Computed values

Mg$_8$Ga (I4/mmm) by r²SCAN+D3(BJ) -> density of states N(E) averaged over approximately E$_F$ ± 0.2 eV 0.344 states/eV per atom